Formula  Functional  Remark  B–I distance in the transition state, breaking bond [Å]  abs(ν<sub>imag</sub>) at the TS, rigid slab [cm⁻¹]  net Bader charge of the adsorbate at the transition state [e]  Zero-point vibrational energy correction to the forward reaction barrier [eV]
dissociation of adsorbed BI<sub>3</sub> into adsorbed BI<sub>2</sub> and I on Mo(321)  rev-vdW-DF2  the saddle is mainly another motion than the bond's breaking; a reactant or product has no intact minimum; further bonds break past the saddle  2.46  156  -0.75  0.00